## SnSi$_2$GeO$_8$ in No. 5
r2SCAN results
remark: without LO-TO splitting
top optical phonon: 1101 cm⁻¹

## TiW$_2$HfSi$_4$ in No. 25
SevenNet-l3i5 (machine-learned potential) results
remark: without LO-TO splitting
top optical phonon: 386 cm⁻¹

## Hg$_4$S$_3$Te in No. 8
PBE results
remark: without LO-TO splitting
top optical phonon: 245 cm⁻¹

## PbGe in No. 216
PBE results
remark: without LO-TO splitting
top optical phonon: 167 cm⁻¹

## GaAlNSb in No. 25
PBE results
remark: without LO-TO splitting
top optical phonon: 701 cm⁻¹

## Zn$_5$SSe$_2$Te$_2$ in No. 160
Stillinger-Weber (force field) results
remark: without LO-TO splitting
top optical phonon: 416 cm⁻¹

## B2 AuZn in No. 221
PET-OMAD-S (machine-learned potential) results
remark: without LO-TO splitting
top optical phonon: 143 cm⁻¹

## K2AuBiI6 in Fm-3m
PET-OMAD-S (machine-learned potential) results
remark: without LO-TO splitting
top optical phonon: 135 cm⁻¹